DFT results

Ti2Cu3 (I4/mmm), -0.5% biaxial strain in the (001) plane by PBEsol → density of states within about 0.2 eV of the Fermi level 0.918 states/eV per atom, spin polarisation near the Fermi level -2.48 %, largest spin moment on one atom 0.261 μB, energy relative to the unstrained cell 0.200 meV/atom, mean in-plane stress, positive in tension -0.664 GPa
Ru-Cu compound RuCu₈ (I4/mmm) by PBEsol+DMFT → largest lasting moment of a d shell in the paramagnet 0.428 μB, largest instantaneous moment of a d shell 1.493 μB, mass enhancement of the quasiparticles 1.219